compound; functional; relative area of the most exposed facet family in the Wulff construction [%]; elongation of the Wulff polyhedron
Ruddlesden-Popper Zn2K3F7; r²SCAN; 54; 1